Simulation summary

4H-SiC (space group P63mc), substitutional yttrium on the silicon site (YSi), 4H polytype, charge 0, spin 1/2, on the quasi-cubic site of Si, about Cs symmetry, nucleus: C with 3 Si at 1.85 to 1.88 Å and 1 Y at 2.23 Å, with the most spin by r2SCAN on HSE06 geometries (remark: in a test radical the isotropic part was over 25% off the all-electron value) → isotropic HFCC for ¹³C 102 MHz, anisotropic ¹³C HFC A_aniso (A∥ = A_iso + 2A_aniso) 52.6 MHz